With r2SCAN+rVV10, we obtain for SrAu2Bi4 [Cmmm, no. 65] an unscreened intraband plasma energy of 4.62 eV, a minimum unscreened plasma energy over polarizations of 3.56 eV, a lowest bulk plasmon energy of 11.96 eV, a quasi-static Q_LSPR (−ε1/ε2) at 633 nm of 1.1, an αs (opaque sample) of 32 % and a luminous transmittance T_lum for a 10 nm thin film of 36 %.
Calculations on RbMnThS4 [P-1, no. 2] with r2SCAN+rVV10 yield an electron effective mass at 2° from the normal to the bc plane of 1.0 m0, a conduction-band effective mass at 2° to the b direction of 5.7 m0 and a me* (⊥ ab) of 26 m0.
With r2SCAN shifted to the HSE06 gap+SOC, we obtain for AgBiSnTe3 [P21/m, no. 11] a refractive index extrapolated to infinite wavelength of 5.43, an ion-clamped dielectric constant of 29.5, a refractive index n (λ = 589 nm) of 4.08, a long-wavelength birefringence of 1.401, a Δn(589 nm) of 1.683 and a direct absorption onset at α = 1 μm⁻¹ of 0.86 eV.
Calculations on HfV2H4 [I41/a] with r2SCAN yield a bulk modulus B of 181 GPa.
Calculations on SrMnRhAs2 [I-4m2, no. 119] with r2SCAN (remark: metallic, and in good metals electrons carry most of the heat) yield a ratio of bulk modulus to shear modulus of 2.30, a longitudinal wave velocity of 4.10 km s⁻¹, a transverse sound velocity of 2.15 km s⁻¹, an average acoustic velocity of 2.40 km s⁻¹, a Debye temperature of 263 K and an amorphous limit of the lattice thermal conductivity of 0.63 W/(m·K).
With r2SCAN+rVV10, we obtain for Cs2SrCu2I6 [C2/m, no. 12] an average QTAIM charge of Cs of 0.85 e, an average QTAIM charge of Sr of 1.52 e, an average QTAIM charge of Cu of 0.35 e and an average QTAIM charge of I of -0.65 e.
Calculations on Y3InAl [Cmcm, no. 63] with r2SCAN yield a magnitude of e²qQ/h at the Al site of 7.75 MHz and a frequency of the uppermost Al NQR line of 2.32 MHz.
Calculations on Tl2NpW3O12 [R-3m] with r2SCAN+U yield a Np 5f orbital occupancy per atom of 3.7, a DOS-weighted average of E − E_VBM over occupied Np 5f states of -0.69 eV, a W 5d orbital occupancy per atom of 2.9, a DOS-weighted average of E − E_VBM over occupied W 5d states of -5.25 eV, an O 2p orbital occupancy per atom of 4.8 and a DOS-weighted average of E − E_VBM over occupied O 2p states of -3.38 eV.
Calculations on AgBiOSe [Pca21, no. 29] with r2SCAN shifted to the HSE06 gap yield a refractive index extrapolated to infinite wavelength of 3.15, an ion-clamped dielectric constant of 9.91, a refractive index n (λ = 589 nm) of 3.78, a long-wavelength birefringence of 0.095, a Δn(589 nm) of 0.303 and a direct absorption onset at α = 1 μm⁻¹ of 1.82 eV.
With r2SCAN, we obtain for Zr6Os7Ga16 [Fm-3m, no. 225] a Ga 4p orbital occupancy per atom of 2.2 and a band center ε_4p − EF of occupied Ga states of -3.97 eV.
Calculations on La2MgNi3P4 [P-4m2, no. 115] with r2SCAN yield a main component Vzz of the EFG tensor at La of -1.96 ×10²¹ V/m², an asymmetry parameter of the electric field gradient at La of 0.88, a magnitude of e²qQ/h at the La site of 9.76 MHz, a frequency of the uppermost La NQR line of 1.92 MHz, a main component Vzz of the EFG tensor at Mg of 0.08 ×10²¹ V/m² and an asymmetry parameter of the electric field gradient at Mg of 0.00.
Calculations on RhAu5 [Amm2] with r2SCAN yield a size of the spin moment per rhodium atom with spin-orbit interaction included of 0.83 μB.
Calculations on Ti2Pt2GaBi [I-42d] with r2SCAN yield a nearest-neighbour Ti–Pt distance of 2.54 Å, a nearest-neighbour Pt–Ga distance of 2.60 Å and a nearest-neighbour Pt–Bi distance of 2.74 Å.
Calculations on BaAuScS3 [P21/m, no. 11] with r2SCAN shifted to the HSE06 gap yield a calculated E_onset − Eg of 0.04 eV, a direct absorption onset at α = 10 μm⁻¹ of 2.78 eV, a coefficient of direct absorption for 589 nm light of 3.7 per μm and an ideal solar cell efficiency for a 0.5 μm thick absorber with direct absorption only of 15.2 %.
Calculations on Ni6GeTe2 [I4mm, no. 107] with r2SCAN yield an unscreened plasma frequency of 3.56 eV, a root-mean-square Fermi velocity of 3.62 ×10⁵ m/s, a product of resistivity and mean free path of 15.0 ×10⁻¹⁶ Ω m², a ħω_p,min of 2.06 eV, a maximum Drude plasma frequency of 4.11 eV and a product of bulk resistivity and mean free path (ρ0λ) along the optimal axis of 11.3 ×10⁻¹⁶ Ω m².
Calculations on Y3Rh8Sn [R3m, no. 160] with r2SCAN yield an average QTAIM charge of Y of 1.68 e, an average QTAIM charge of Rh of -0.67 e and an average QTAIM charge of Sn of 0.34 e.